Q: What does B3LYP-D4/C-PCM give for the first transition state in the aqueous cleavage of the Si-F bond of Si(OH)3-F by OH⁻ (2 further explicit waters, etchant at 1 mol/L, associative path; at this point: Si-O forms and H transfer)?
A: The Si–F distance to the leaving group is 1.641 Å, the abs(ν_imag) is 149 cm⁻¹, the d(Si–O) of the forming bond is 2.509 Å and the entering group–reaction centre–leaving group angle is 177 °.

Task: estimate the ωB97X-D3(BJ) result for the transition state of the gas-phase ligand exchange SiH2F2 + SiH4 → SiH3F + SiH3F (singlet path).
Answer: length of the Si-F bond being cleaved 1.86 Å, bond order (Mayer) of the Si–F bond undergoing cleavage 0.55, length of the Si-H bond being cleaved 1.64 Å, bond order (Mayer) of the Si–H bond undergoing cleavage 0.49, bond-forming Si···H distance 1.63 Å and Mayer bond order of the incipient Si···H bond 0.47

Q: What does ωB97X-D3(BJ) give for the transition state for the gas-phase ligand-exchange reaction TiH3F + SiH4 → TiH4 + SiH3F (singlet path)?
A: The bond-forming Si···F distance is 1.83 Å and the Mayer bond order of the incipient Si···F bond is 0.56.

Q: What does ωB97X-D3(BJ) give for the transition state for the gas-phase ligand-exchange reaction SiF4 + BCl3 → SiClF3 + BCl2F (singlet path)?
A: The length of the Si-F bond being cleaved is 1.80 Å, the bond order (Mayer) of the Si–F bond undergoing cleavage is 0.65, the length of the B-Cl bond being cleaved is 1.93 Å, the bond order (Mayer) of the B–Cl bond undergoing cleavage is 0.84, the bond-forming Si···Cl distance is 2.31 Å and the Mayer bond order of the incipient Si···Cl bond is 0.68.